| formula | case | theory | remark | result |
|---|---|---|---|---|
| the reaction Al(N(CH3)2)Br* → AlBr* + N(CH3)2* on Al-terminated Al3Ti(110) | - | rev-vdW-DF2 | - | r(Al···N) of the scissile bond in the transition structure 3.03 Å; absolute value of the transition-state imaginary frequency, frozen slab 143 cm^-1; Bader charge on the adsorbate in the transition state (net) -0.99 e; ΔZPE‡ (forward) -0.04 eV |
| reaction AlH(N(CH3)2)2* → AlH(N(CH3)2)* + N(CH3)2* on Al/Co-terminated CoAl(110) | - | rev-vdW-DF2 | - | r(Al···N) of the scissile bond in the transition structure 2.42 Å; absolute value of the transition-state imaginary frequency, frozen slab 168 cm^-1; Bader charge on the adsorbate in the transition state (net) 0.04 e; ΔZPE‡ (forward) -0.07 eV |
| [Al(N(CH₃)₂)2(acac)](ad) → [Al(N(CH₃)₂)(acac)](ad) + N(CH₃)₂(ad) on Al₃Sc(111) (Al/Sc termination) | acac: acetylacetonate | rev-vdW-DF2 | - | r(Al···N) of the scissile bond in the transition structure 2.60 Å; absolute value of the transition-state imaginary frequency, frozen slab 48 cm^-1; Bader charge on the adsorbate in the transition state (net) -0.94 e; ΔZPE‡ (forward) 0.02 eV |
| splitting of AlH₂(N(CH₃)₃)* into AlH₂* and N(CH₃)₃* on the Al/Rh termination of RhAl(110) | - | rev-vdW-DF2 | - | r(Al···N) of the scissile bond in the transition structure 3.70 Å; absolute value of the transition-state imaginary frequency, frozen slab 45 cm^-1; Bader charge on the adsorbate in the transition state (net) 0.83 e; ΔZPE‡ (forward) -0.08 eV |
| decomposition of adsorbed Al(N(CH₃)₂)3Cl to adsorbed Al(N(CH₃)₂)2Cl and adsorbed N(CH₃)₂ on NiAl(110) terminated by both Al and Ni | - | rev-vdW-DF2 | - | r(Al···N) of the scissile bond in the transition structure 2.78 Å; absolute value of the transition-state imaginary frequency, frozen slab 89 cm^-1; Bader charge on the adsorbate in the transition state (net) -1.14 e; ΔZPE‡ (forward) -0.04 eV |
| amidinate ligand transfer to the Al/Ir-terminated IrAl(110) surface (AlH₂(Me-amd)* → AlH₂* + Me-amd*) | Me-amd: N,N'-dimethylacetamidinate | rev-vdW-DF2 | the barrier may be far too high, as the path may not begin at the reactant's lowest pose; DFT didn't follow the whole path | r(Al···N) of the scissile bond in the transition structure 2.44 Å; absolute value of the transition-state imaginary frequency, frozen slab 176 cm^-1; Bader charge on the adsorbate in the transition state (net) 0.10 e; ΔZPE‡ (forward) 0.01 eV |
| surface reaction Al(N(CH₃)₃)_ad → Al_ad + N(CH₃)₃_ad on the (111) facet of Ni | - | rev-vdW-DF2 | - | r(Al···N) of the scissile bond in the transition structure 3.50 Å; absolute value of the transition-state imaginary frequency, frozen slab 41 cm^-1; Bader charge on the adsorbate in the transition state (net) 1.01 e; ΔZPE‡ (forward) -0.08 eV |
| reaction Al(N(CH3)2)3* → Al(N(CH3)2)2* + N(CH3)2* on Al-terminated Al3Ta(110) | - | rev-vdW-DF2 | - | r(Al···N) of the scissile bond in the transition structure 2.97 Å; absolute value of the transition-state imaginary frequency, frozen slab 117 cm^-1; ΔZPE‡ (forward) -0.02 eV |